Simulation summary

compound	space group	system	theory	remark	result
Pt7AlGe2	I4/mmm	(100) surface, 7.9 Å film	HSE	-	density of states N(E) averaged over approximately EF ± 0.2 eV 0.366 states/eV per atom
Ti2Fe3Pt4	C2/m, no. 12	-	BEEF-vdW	-	density of states N(E) averaged over approximately EF ± 0.2 eV 0.801 states/eV per atom; spin polarization near the Fermi level -22.72 %; maximum local spin moment 2.628 μ_B
GeFCl	P1, no. 1	neutral Ge self-interstitial, 36-atom cell, from the pure elements	r2SCAN+rVV10	doubtful: it includes the strain energy of another functional's geometry	defect formation enthalpy ΔHf 1.98 eV
YTe2	P4/nmm, no. 129	(100) face, 11.0 Å film	r²SCAN	-	workfunction 5.53 eV
Y2Pt9Ag	P4/mmm, no. 123	neutral Y vacancy, 24-atom cell	HSE	-	density of states N(E) averaged over approximately EF ± 0.4 eV 0.683 states/eV per atom
CaScAuTe3	P2_1/m, no. 11	(010) face, 10.3 Å film	HSE	-	CBM depth below vacuum 4.02 eV
Pr3Tl	Pm-3m, no. 221	neutral Tl vacancy, 32-atom cell	HISS	doubtful	total spin moment ms of the cell 64.02 μ_B
Y2Pd3AgAl4	C222	Au substituting for Pd (4-fold site), 1 in 9	GGA-PBEsol	-	substitutional energy 0.27 eV
YNiAl5	P4/mmm, no. 123	substitutional Hf on the Y site, 1 in 4	PET-OMAD-S (machine-learned potential)	-	substitutional energy 0.32 eV
NiSe	R-3m, no. 166	nanosheet, 1 layer	PBEsol+DMFT	-	largest long-lived d-shell local moment in the paramagnetic state 0.116 μ_B; maximum short-time (τ = 0) d-shell moment 1.076 μ_B; ratio of the quasiparticle effective mass to the band mass 1.338
CaNi2Cu4	I4/mmm, no. 139	(100) face, 9.3 Å film	GGA-PBEsol	-	density of states N(E) averaged over approximately EF ± 0.2 eV 0.692 states/eV per atom
Ir4Ni4Pd	I4/mmm, no. 139	-	HSEsol	-	total magnetic moment per atom 0.69 μB per atom